DFT results

| Compound | Case | Functional | Remark | Result |
|---|---|---|---|---|
| CH₂CH on Al/Rh-terminated RhAl(110) with 15.8 preadsorbed Al atoms/nm² | 1.01 nm² cell | r2SCAN+rVV10//rev-vdW-DF2 | the same calculation in rev-vdW-DF2 missed its lab check on clean surfaces; the surface itself rearranges | formation energy relative to CH₄(g) and H₂(g) 2.49 eV; ΔΔE_ads vs. clean surface (positive = weaker binding) 0.33 eV |
| interstitial O atom near the interface of Al₂O₃ with GaN(0001) | 2.9 Å into the amorphous Al2O3 from interface 2, the N face, (000-1), of GaN against Al2O3, bonded to 2 Al + 1 O at charge 0, bonded to 4 Al at charge -2, Fermi level at the VBM of GaN, against O2 molecules | HSE06 | one site in one model; its depth differs with its charge; not checked against measurements | E^f (q = -1) 2.28 eV; E^f (q = -2) 3.03 eV |
| In-vacancy defect near the interface between Al₂O₃ and In₀.₅Ga₀.₅As(110) | 2.6 Å into the In0.5Ga0.5As from interface 2, the lower (110) face of In0.5Ga0.5As against Al2O3, at a site bonded to 4 As, Fermi level at the VBM of In0.5Ga0.5As, against tetragonal In | HISS | one site in one model; the defect moves or rebonds away from this site; a hybrid's energy for a metal is a doubtful reference; not checked against measurements | E^f (q = +2) 2.03 eV; E^f (q = +1) 1.75 eV |
| SiH3 adsorbed on Ni/Si-terminated NiSi(111) precovered with 2.6 PF3 per nm² | 1.16 nm² cell | RPBE//rev-vdW-DF2 | the same calculation in rev-vdW-DF2 missed its lab check on clean surfaces | formation energy relative to SiH₄(g) and H₂(g) -0.32 eV; ΔΔE_ads vs. clean surface (positive = weaker binding) 0.21 eV |
| interstitial H near the interface of amorphous La2O3 on amorphous HfO2 | 1.2 Å into the amorphous La2O3 from interface 1, bonded to 1 O at charge +1, bonded to 3 La at charge -1, Fermi level at the VBM of amorphous La2O3, against H2 molecules | HSE06 | one site in one model; not converged with the cell's size; not checked against measurements | E^f (q = -1) 2.84 eV |
| Hf(NH2)Cp2Cl adsorbed on Hf/N-terminated HfN(100) | - | optB88-vdW//rev-vdW-DF2 | the same calculation in rev-vdW-DF2 missed its lab check | formation energy E_f with respect to solid hafnium and gaseous CH₄, HCl, NH₃ and H₂ 4.28 eV |
| substitutional copper (Cu_In) near the interface in an amorphous HfO₂-on-In₃GaZn₂O₈ stack, both layers amorphous | 0.6 Å into the amorphous In3GaZn2O8 from interface 2, at a site bonded to 6 O, Fermi level at the VBM of amorphous In3GaZn2O8, against fcc Cu and tetragonal In | HISS | one site in one model; includes a wider rearrangement of the stack; a hybrid's energy for a metal is a doubtful reference; not checked against measurements | E^f (q = +1) 2.41 eV |
| NH₂NH adsorbed on Mo(321) already carrying 6.3 I adatoms per square nanometre | 1.11 nm² cell | rev-vdW-DF2 | this method missed its lab check on clean surfaces | formation energy relative to NH₃(g) and H₂(g) 0.32 eV; ΔΔE_ads vs. clean surface (positive = weaker binding) 0.67 eV |
| RhCl(CO) adsorbed on Si-terminated RhSi(011) (MnP type, axes b < a < c) carrying 3.8 preadsorbed Cl per nm² | 1.58 nm² cell | rev-vdW-DF2 | this method missed its lab check on clean surfaces | formation energy E_f with respect to solid rhodium and gaseous CH₄, H₂O, HCl and H₂ 0.30 eV |
| SiH2I adsorbed on Si-terminated NiSi2(111) precovered with 7.8 Cl per nm² | 1.15 nm² cell | RPBE//rev-vdW-DF2 | the same calculation in rev-vdW-DF2 missed its lab check on clean surfaces; the surface itself rearranges | formation energy relative to SiH₄(g), HI(g) and H₂(g) 1.19 eV; ΔΔE_ads vs. clean surface (positive = weaker binding) 2.12 eV |
| interstitial oxygen near the interface between amorphous Al₂O₃ and bixbyite In₂O₃(001) | 0.4 Å into the amorphous Al2O3 from interface 2, bonded to 2 Al + 1 In at charge +2, bonded to 4 Al at charge -2, Fermi level at the VBM of bixbyite In2O3, against O2 molecules | r2SCAN | one site in one model; the defect moves or rebonds away from this site; not checked against measurements | E^f (q = 0) 1.06 eV |
| RuH₂(PF₃) adsorbate on the Al/Ru-terminated RuAl(110) facet | - | rev-vdW-DF2 | this method missed its lab check; a ligand is bound by another atom than usual; some starts fell apart, so it may be short-lived | formation energy (reference phases: Ru(s), HF(g), PH₃(g), H₂(g)) -2.56 eV |